Within r2SCAN+rVV10, a surface Co atom (bonded to 9 Co, and to N of the adsorbate; 0.2 Å above the adsorbate-free surface's top heavy atom; one of 2 alike) beside intact adsorbed SiMe2(NMe2)2 on bare Co(0001) slab (coverage 1.19 per nm²) is found to have a smallest bond length d(Co–Co) of 2.47 Å, a longest Co–Co bond length of 2.55 Å and a Co–N bond length to the adsorbate of 2.26 Å. Within harmonic transition-state theory on rev-vdW-DF2, the surface reaction CHCHCHCHCC(ads) + O(ads) → CHCCHCHCC(ads) + OH(ads) on Mo(110) (remark: this method missed its lab check on barriers; a lower path, on which other bonds change too, may exist) is found to have a log10 of the site-normalized forward rate constant in s⁻¹ at unit coverages, 200 °C of -3.8, a log10 of the site-normalized forward rate constant in s⁻¹ at unit coverages, 300 °C of -0.8, a log10 of the site-normalized forward rate constant in s⁻¹ at unit coverages, 400 °C of 1.3 and a log10 of the backward rate constant in site⁻¹ s⁻¹ at 300 °C and unit coverages of 1.1.